[r2SCAN+rVV10] C₁₆H₂₈Mg₃N₂O₂₄ [P1̄]: elastic constant (C45) = 4.6 GPa, elastic constant (C46) = 6.1 GPa, elastic constant (C56) = 2.1 GPa
[r2SCAN meta-GGA] MgZr₃Rh₄ [R3̄m]: states at the Fermi level = 0.76 per eV per atom
[r2SCAN+rVV10] CaLaY₂Bi₄ [P2/m]: plasma frequency = 2.70 eV, rms Fermi velocity = 4.88 ×10⁵ m/s, resistivity times mean free path = 36.0 ×10⁻¹⁶ Ω m², lowest plasma frequency = 2.43 eV, highest plasma frequency = 2.83 eV, resistivity times mean free path along best axis = 33.1 ×10⁻¹⁶ Ω m²
[r2SCAN meta-GGA] BaCaLaBiO₆ [P4₂/nnm]: electrons per atom (filled shells, Ba 5p) = 5.9, band centre from the valence band top (filled shells, Ba 5p) = -10.53 eV, electrons per atom (filled shells, La 5d) = 1.1, band centre from the valence band top (filled shells, La 5d) = -1.88 eV, electrons per atom (filled shells, La 4f) = 0.2, band centre from the valence band top (filled shells, La 4f) = -0.85 eV